Calculated properties

rev-vdW-DF2 run on Al-terminated Al3Ti(110) slab with one S atom substituted for Al in its uppermost atomic plane (remark: this method missed its lab check on pure metals; reference state: not fully relaxed) finished: segregation energy (from the like site 5.4 Å deep, negative if this site is favored) = -1.17 eV